Calculated properties

Within ωB97M-V//ωB97X-D3(BJ), the bimolecular gas-phase exchange NbI$_5$ + SiCl$_4$ → NbClI$_4$ + SiCl$_3$I (remark: not checked against measurements) is found to have an enthalpy of reaction at 298 K of 7.9 kJ mol⁻¹, a ΔG$_{rxn}$ (100 °C, 1 bar) of 0.0 kJ mol⁻¹, a ΔG$_{rxn}$ (200 °C, 1 bar) of -2.3 kJ mol⁻¹, a ΔG$_{rxn}$ (300 °C, 1 bar) of -4.8 kJ mol⁻¹ and a ΔG$_{rxn}$ (400 °C, 1 bar) of -7.3 kJ mol⁻¹.

Within ωB97M-V//ωB97X-D3(BJ), the gas-phase oxidative addition TaHCp2 + HF → TaH2Cp2F (remark: this method missed its lab check on transition metals' reaction enthalpies; strong spin-orbit coupling is left out) is found to have an enthalpy of reaction at 298 K of -178.6 kJ mol⁻¹, a ΔG$_{rxn}$ (100 °C, 1 bar) of -119.2 kJ mol⁻¹, a ΔG$_{rxn}$ (200 °C, 1 bar) of -103.3 kJ mol⁻¹, a ΔG$_{rxn}$ (300 °C, 1 bar) of -87.3 kJ mol⁻¹ and a ΔG$_{rxn}$ (400 °C, 1 bar) of -71.4 kJ mol⁻¹.

the gas-phase ligand exchange Ir(Me-amd)(CO)2 + SiH3N(CH3)2 → Ir(N(CH3)2)(CO)2 + SiH3N(C(CH3)(NCH3))(CH3) (Me-amd: N,N'-dimethylacetamidinate) was studied in r2SCAN-D4//ωB97X-D3(BJ) (remark: not checked against measurements), where its enthalpy of reaction at 298 K equals 91.8 kJ mol⁻¹.

Within CCSD(T)//ωB97X-D3(BJ), the gas-phase addition of HF to MoO$_2$Cl$_2$ to form MoO(OH)Cl$_2$F (remark: not checked against measurements) is found to have an enthalpy of reaction at 298 K of 13.9 kJ mol⁻¹.